At the HSE level, a Ge vacancy near the interface of SiO2 on Ge(001) (3.4 Å into the Ge from interface 1, at a site bonded to 4 Ge) (remark: one site in one model; one charge is only metastable; a nearby site is lower; a lower state of another sort isn't counted; not converged with the cell's size; this method missed its lab check; includes rebonding) shows a vertical level above valence band of Ge (charge +1 to 0) of -0.11 eV, a relaxation energy after the vertical transition (charge +1 to 0) of 0.12 eV and a mass-weighted displacement ΔQ between the charge states (+1/0) of 14.6 amu^½ Å.
According to HSE, V_Ge near the HfO2/Ge(001) interface (at a depth of 1.8 Å in the Ge from interface 1, between its upper (001) surface and HfO2, site bound to 4 Ge) (remark: one site in one model; one charge is only metastable; the defect moves or rebonds away from this site; includes a wider rearrangement of the stack; this method missed its lab check; includes rebonding) has a vertical level above valence band of Ge (charge +4 to +3) of 0.89 eV, a relaxation energy after the vertical transition (charge +4 to +3) of 0.92 eV and a mass-weighted displacement ΔQ between the charge states (+4/+3) of 11.6 amu^½ Å.